Calculated properties

splitting of Si(CH3)3* into co-products Si(CH3)2* and CH3* on the (110) face of tungsten was studied in rev-vdW-DF2 (remark: this method missed its lab check), where its energy barrier for the surface reaction from the adsorbed initial state equals 0.48 eV.
wurtzite Al0.67Sc0.33N doped with 16.7% In on the cation sites (zero pressure, one Al24Sc16In8N48 SQS) was studied in r2SCAN meta-GGA, where its longitudinal bulk acoustic wave velocity along the c axis, open circuit equals 7.76 km/s.
Within HSE06 hybrid DFT, C on N's site next to a vacancy of N in beta-Si3N4 (space group P63/m) (in its lowest form at each charge) (remark: the supercell may bias an open shell's anisotropy; not checked against measurements) is found to have a lowest diagonal component of the elastic dipole tensor in its principal axes, for charge state -1 and a Fermi level at the valence band edge (positive if it swells the crystal) of -9.3 eV, a median eigenvalue of P_ij for q = -1 and E_F = E_v (positive = lattice expansion) of 3.2 eV and an elastic dipole tensor, max. principal value (q = -1, E_F at VBM, > 0 for expansion) of 9.3 eV.
A Ga atom (neighbours O at 1.84, 1.88 and 1.88 Å; nearest metal Ga at 2.80 Å; 1.82 Å from the defect) with the most spin in its sphere at an O vacancy (charge +1; the missing O was bonded to 1 In and 2 Ga; nearest metals Ga at 1.8 Å, Ga at 2.0 Å, In at 2.1 Å, Ga at 3.6 Å and Ga at 3.6 Å) in amorphous In-Ga-O with In:Ga = 1:5 was studied in LAK on r²SCAN geometries (remark: not checked against measurements; a learned potential made the glass; the isotropic part lacks core polarization; this form is never the stable one in HSE06), where its isotropic hyperfine parameter for ⁶⁹Ga equals 1856 MHz, its smallest-magnitude principal value of the ⁶⁹Ga hyperfine tensor equals 1789 MHz, its ⁶⁹Ga hyperfine principal value (intermediate in magnitude) equals 1790 MHz and its ⁶⁹Ga hyperfine principal value (largest in magnitude) equals 1990 MHz.
HfCl4 adsorbed on a full inhibitor layer of iodoethane (bound by EtI → C2H4* + I* + ½ H2; 2.5 per nm²), less one molecule per cell, on pristine Ru(0001) (slab cell with a surface area of 1.57 nm²) was studied in transition-state theory on optB88-vdW//r²SCAN+rVV10 (remark: not checked against measurements; with estimated vibrations), where its activation energy of non-dissociative desorption at 250 °C (Arrhenius) equals 2.24 eV, its log10(k_des/s⁻¹) for molecular desorption at 150 °C equals -9.1, its log10(k_des/s⁻¹) for molecular desorption at 250 °C equals -4.0 and its log10(k_des/s⁻¹) for molecular desorption at 350 °C equals -0.5.
The reaction Ni* + 2 Cl* + CH3OH(g) → Ni vacancy + NiCl(OCH3)(g) + HCl(g) at a top Ni atom (originally bonded to 5 Cl) on (10-14) NiCl2 (A = 1.44 nm² per surface cell) was studied in rev-vdW-DF2//r²SCAN+rVV10 (remark: r2SCAN+rVV10 missed its lab check on which materials etch), where its overall ΔE per removed atom equals 3.18 eV.
Within r²SCAN+rVV10//rev-vdW-DF2, CNC(CH3)(O)NC on the (111) surface of rhodium (remark: the same calculation in rev-vdW-DF2 missed its lab check; the slab's lower magnetic state isn't used) is found to have a formation energy ΔE_f with respect to gaseous CH4, NH3, H2O and H2 of 6.92 eV.
Within ωB97X-D3(BJ), gaseous Si(OMe)(OEt)⁺ (doublet, cation of: ethoxo(methoxo)silicon) is found to have a distance from central Si to ligand O of 1.569 Å and an O–Si–O angle of 117 °.
Within transition-state theory on rev-vdW-DF2//r²SCAN+rVV10, Mo(CO)6 adsorbed on a full inhibitor layer of 1-octanethiol (bound by OctSH + OH* → C8H17S* + H2O; 4.5 per nm²) on amorphous Al2O3 with 7.2 OH per 100 Å² of surface (1.11 nm² supercell, gas pressure 10 Pa) (remark: not checked against measurements; one patch of a glass that a learned potential made; the slab has a lower form; with estimated vibrations) is found to have a base-10 logarithm of the equilibrium fractional coverage of the intact adsorbate at 250 °C, without reactions of -9.9.
Within r²SCAN + T-matrix and Boltzmann transport, iron replacing gallium (Fe_Ga) in rhombohedral ZnInGaO4 (space group R3m) (ordered model, q = +1, spin moment 4 μ_B, without phonon-carrier scattering, n_def = 1×10²⁰ cm⁻³) (remark: this method missed its lab check on dopants that give free carriers; the defect's scattering is probably a little low; leaves out scattering by the defect's spin or reorientation; the change in the bonds probably reaches beyond the atoms calculated; the real, disordered material conducts heat much less well) is found to have a lattice thermal conductivity perpendicular to the c axis at room temperature of 26.2 W/m-K and a lattice thermal conductivity along the c axis at room temperature of 19.3 W/m-K.
Nb-site Si at the energy barrier top for 1/2[1-11] shear on (110) in cubic Nb (space group Im-3m) was studied in PBEsol on r²SCAN geometries (remark: not checked against measurements), where its segregation energy at the site closest to the fault plane (negative = bound) equals -0.174 eV.
Within r²SCAN+rVV10 on r²SCAN geometries, a single Zn interstitial in amorphous sp² BN (q = +1, E_F = E_g/2 above the VBM, average of the lowest-energy sites of all cells) (remark: not checked against measurements; the glass is a bond-switching model; the glass settled further in some cells) is found to have a formation energy in the Zn-rich limit (bulk Zn reference) of 0.86 eV and an insertion energy relative to an isolated Zn atom of -0.83 eV.
Within r2SCAN meta-GGA, Se on O's site in alpha-quartz SiO2 (space group P3221) (charge 0, atom: Si with 3 O at 1.61 to 1.62 Å and 1 Se at 2.21 Å, 2.2 Å from the defect) is found to have a Si Bader charge q (ground state) of 3.06 e and a change in Si Bader charge relative to the perfect crystal of -0.17 e.
Within r²SCAN+rVV10//rev-vdW-DF2, atomic Si adsorbed on Ni-terminated δ-Ni2Si(100) (axes b < a < c) (remark: the same calculation in rev-vdW-DF2 missed its lab check; the surface itself rearranges) is found to have a formation energy referenced to gas-phase SiH4 and H2 of -0.56 eV.
Within LAK + Boltzmann transport with a constant mean free path, cubic Sc4Ru7Ge6 (space group Im-3m) (DFT-r2SCAN optimised crystal structure) (remark: not checked against measurements) is found to have a [ρ(B) − ρ(0)]/ρ(0) (orbital, B ⊥ J, mean of three axes, Bλ = 100 T nm) of 3.9 %, a [ρ(B) − ρ(0)]/ρ(0) (orbital, B ⊥ J, mean of three axes, Bλ = 1000 T nm) of 85 %, a longitudinal orbital MR (three-axis average, field × mean free path = 100 T nm) of 2.2 % and a longitudinal orbital MR (three-axis average, field × mean free path = 1000 T nm) of 24 %.
tetragonal (P42/nmc) ZrO2 with La on 6.25% of the cation sites and Mo on 3.12% of the cation sites (stress-free, one quasi-random Zr29La2MoO64 cell) was studied in DFT-LDA (remark: the same calculation in r2SCAN+rVV10 missed its lab check), where its ⟨ε^S⟩, static relative permittivity equals 37.8, its smallest principal static relative permittivity, strain-clamped equals 23.8, its middle eigenvalue of the static dielectric tensor at fixed strain equals 44.3 and its largest principal static dielectric constant at fixed strain equals 45.4.